{"formula": "Tl₃Zn₂NiF₉", "sg": "P-3m1", "xc": "r²SCAN+U", "formation enthalpy [eV per atom]": -2.30}